DFT results

Q: What does r2SCAN with independent particles and HSE06's gap, at 546 nm give for NaMgAl(CN2)F4 (Pnma) (gap: HSE06, wavelength: 546, thickness: 500)?
A: The refractive index at 546 nm, if that lies below the direct gap is 1.58 and the birefringence at 546 nm, if that lies below the direct gap is 0.370.